Computed values

r²SCAN+rVV10 gives SrF$_{2}$(110)/KMgF$_{3}$(100) an ideal work of separation (W$_{sep}$) of 1.09 J/m², a minimum interfacial distance of 2.01 Å and an interfacial dipole of -1.08 eV.